According to r²SCAN, an O vacancy holding one H (charge +1) in amorphous GaZnO_x (Ga/Zn = 1/1) (remark: not checked against measurements; a learned potential made the glass; with the core hole its sign may differ; some sites include a lasting rearrangement of the glass) has an O 1s initial-state core-level shift, 1σ across 24 sites, per-site mean over O within 4 Å of the defect, relative to the same atoms without the defect of 0.10 eV.